First-principles data

formula  method  remark  result
reaction MoCp2Cl* → MoCp2* + Cl* on Mo(110)  harmonic transition-state theory on rev-vdW-DF2  this method missed its lab check on barriers; the barrier may be far too high, as the path may not begin at the reactant's lowest pose  log10 of the forward rate constant in s⁻¹ (200 °C) 5.9; log10 of the forward rate constant in s⁻¹ (300 °C) 7.3; log10 of the forward rate constant in s⁻¹ (400 °C) 8.3; log10 of the backward rate constant in s⁻¹ (300 °C, per site at unit coverages) 4.9
surface reaction CH₃CCHCCH₃_ads → CH₃CCHCCH₂_ads + H_ads on Al₃Sc(111), Al/Sc termination  harmonic transition-state theory on RPBE//rev-vdW-DF2  -  log10 of the forward rate constant in s⁻¹ (200 °C) 3.2; log10 of the forward rate constant in s⁻¹ (300 °C) 4.9; log10 of the forward rate constant in s⁻¹ (400 °C) 6.1; log10 of the backward rate constant in s⁻¹ (300 °C, per site at unit coverages) 8.6
conversion of surface-bound cyclo[CCH₂CH₂CHCHCH₂CH₂CH] to cyclo[CCH₂CH₂CHCCH₂CH₂CH] by O adatoms, with OH* as co-product, on Ir(111)  harmonic transition-state theory on RPBE//rev-vdW-DF2  -  log10 of the forward rate constant in s⁻¹ (200 °C, per site at unit coverages) 1.9; log10 of the forward rate constant in s⁻¹ (300 °C, per site at unit coverages) 3.9; log10 of the forward rate constant in s⁻¹ (400 °C, per site at unit coverages) 5.3; log10 of the backward rate constant in s⁻¹ (300 °C, per site at unit coverages) 2.6
elementary step TiI* → Ti* + I* on the (100) surface of TiN with mixed N/Ti termination  harmonic transition-state theory on RPBE//rev-vdW-DF2  -  log10 of the forward rate constant in s⁻¹ (200 °C) 1.2; log10 of the forward rate constant in s⁻¹ (300 °C) 3.0; log10 of the forward rate constant in s⁻¹ (400 °C) 4.3; log10 of the backward rate constant in s⁻¹ (300 °C, per site at unit coverages) 12.3
the reaction Ta(CH3O)(NH)* + H* → Ta(NH)* + CH3OH* on N-terminated ε-TaN(10-11)  harmonic transition-state theory on r2SCAN+rVV10//rev-vdW-DF2  the same calculation in rev-vdW-DF2 missed its lab check on barriers; only an estimate, as no saddle converged  log10 of the forward rate constant in s⁻¹ (200 °C, per site at unit coverages) -15.3; log10 of the forward rate constant in s⁻¹ (300 °C, per site at unit coverages) -10.2; log10 of the forward rate constant in s⁻¹ (400 °C, per site at unit coverages) -6.6; log10 of the backward rate constant in s⁻¹ (300 °C, per site at unit coverages) 9.6
reaction Ru(CH3CH)Cp(CO)2* → RuCp(CO)2* + CH3CH* on Ru(0001)  harmonic transition-state theory on r2SCAN+rVV10//rev-vdW-DF2  the same calculation in rev-vdW-DF2 missed its lab check on barriers; the barrier may be too low, as DFT didn't follow the whole path  log10 of the forward rate constant in s⁻¹ (200 °C) 12.7; log10 of the forward rate constant in s⁻¹ (300 °C) 12.8; log10 of the forward rate constant in s⁻¹ (400 °C) 12.8; log10 of the backward rate constant in s⁻¹ (300 °C, per site at unit coverages) 3.0
the reaction CH3OH* → CH3O* + H* on Al-terminated Al3Ta(110)  harmonic transition-state theory on optB88-vdW//rev-vdW-DF2  the same calculation in rev-vdW-DF2 missed its lab check on barriers  log10 of the forward rate constant in s⁻¹ (200 °C) 9.4; log10 of the forward rate constant in s⁻¹ (300 °C) 10.0; log10 of the forward rate constant in s⁻¹ (400 °C) 10.4; log10 of the backward rate constant in s⁻¹ (300 °C, per site at unit coverages) 1.2; log10 of the reaction probability per collision from the gas (300 °C) -0.3
the reaction Ti(CH3)* → Ti(CH2)* + H* on Si-terminated C54-TiSi2(111)  harmonic transition-state theory on rev-vdW-DF2  this method missed its lab check on barriers; the barrier may be too low, as DFT didn't follow the whole path  log10 of the forward rate constant in s⁻¹ (200 °C) -0.4; log10 of the forward rate constant in s⁻¹ (300 °C) 1.6; log10 of the forward rate constant in s⁻¹ (400 °C) 3.0; log10 of the backward rate constant in s⁻¹ (300 °C, per site at unit coverages) 4.6
the reaction CCH2CHC* → CCHCHC* + H* on Rh(211)  harmonic transition-state theory on optB88-vdW//rev-vdW-DF2  the same calculation in rev-vdW-DF2 missed its lab check on barriers  log10 of the forward rate constant in s⁻¹ (200 °C) 6.8; log10 of the forward rate constant in s⁻¹ (300 °C) 8.0; log10 of the forward rate constant in s⁻¹ (400 °C) 8.7; log10 of the backward rate constant in s⁻¹ (300 °C, per site at unit coverages) 4.5
H atom transfer from adsorbed (CH₃)₃CN to the Si-terminated Mo₅Si₃(110) surface, leaving CH₃C(CH₂)(CH₃)N*  harmonic transition-state theory on RPBE//rev-vdW-DF2  the barrier may be too low, as DFT didn't follow the whole path  log10 of the forward rate constant in s⁻¹ (200 °C) -5.5; log10 of the forward rate constant in s⁻¹ (300 °C) -2.4; log10 of the forward rate constant in s⁻¹ (400 °C) -0.2; log10 of the backward rate constant in s⁻¹ (300 °C, per site at unit coverages) -1.7
CH₃C(N)NCHO(ads) → CH₃C(N)NCO(ads) + H(ads) on the Cu(111) surface  harmonic transition-state theory on optB88-vdW//rev-vdW-DF2  the same calculation in rev-vdW-DF2 missed its lab check on barriers  log10 of the forward rate constant in s⁻¹ (200 °C) 3.7; log10 of the forward rate constant in s⁻¹ (300 °C) 5.5; log10 of the forward rate constant in s⁻¹ (400 °C) 6.9; log10 of the backward rate constant in s⁻¹ (300 °C, per site at unit coverages) 7.7
Co(CO)₂(ads) → Co(CO)(ads) + CO(ads) on Co(0001)  harmonic transition-state theory on r2SCAN+rVV10//rev-vdW-DF2  the same calculation in rev-vdW-DF2 missed its lab check on barriers  log10 of the forward rate constant in s⁻¹ (200 °C) 11.1; log10 of the forward rate constant in s⁻¹ (300 °C) 11.4; log10 of the forward rate constant in s⁻¹ (400 °C) 11.7; log10 of the backward rate constant in s⁻¹ (300 °C, per site at unit coverages) 12.2
elementary step CHOH* → CH* + OH* over (Ni,Si)-terminated NiSi(010) indexed with b < a < c  harmonic transition-state theory on rev-vdW-DF2  this method missed its lab check on barriers  log10 of the forward rate constant in s⁻¹ (200 °C) 10.6; log10 of the forward rate constant in s⁻¹ (300 °C) 11.1; log10 of the forward rate constant in s⁻¹ (400 °C) 11.4; log10 of the backward rate constant in s⁻¹ (300 °C, per site at unit coverages) -2.2
elementary step CCC* → C2* + C* on Al-terminated θ-phase CuAl₂(001)  harmonic transition-state theory on rev-vdW-DF2  this method missed its lab check on barriers; the surface itself rearranges; a much lower path may exist  log10 of the forward rate constant in s⁻¹ (200 °C) -0.6; log10 of the forward rate constant in s⁻¹ (300 °C) 1.8; log10 of the forward rate constant in s⁻¹ (400 °C) 3.5; log10 of the backward rate constant in s⁻¹ (300 °C, per site at unit coverages) 2.0
the reaction cyclo[CCHCHCHCH]* → CHCHCHCHC* on Al/Rh-terminated RhAl(110)  harmonic transition-state theory on optB88-vdW//rev-vdW-DF2  the same calculation in rev-vdW-DF2 missed its lab check on barriers; the saddle has no imaginary mode on a rigid slab  log10 of the forward rate constant in s⁻¹ (200 °C) 1.1; log10 of the forward rate constant in s⁻¹ (300 °C) 3.2; log10 of the forward rate constant in s⁻¹ (400 °C) 4.7; log10 of the backward rate constant in s⁻¹ (300 °C) 7.8
elementary step NbF₅* + SiH₃* → NbF₄* + SiH₃F* on Si-terminated NbSi₂(101̄2)  harmonic transition-state theory on RPBE//rev-vdW-DF2  the saddle is only one stage's, and another may be higher; a lower path, on which other bonds change too, may exist; DFT didn't follow the whole path  log10 of the forward rate constant in s⁻¹ (200 °C, per site at unit coverages) 4.8; log10 of the forward rate constant in s⁻¹ (300 °C, per site at unit coverages) 6.3; log10 of the forward rate constant in s⁻¹ (400 °C, per site at unit coverages) 7.3; log10 of the backward rate constant in s⁻¹ (300 °C, per site at unit coverages) -3.9